According to DFT (r2SCAN), CoAu3Al4 (P-3m1, No. 164) has a formation energy of -0.27 eV/atom.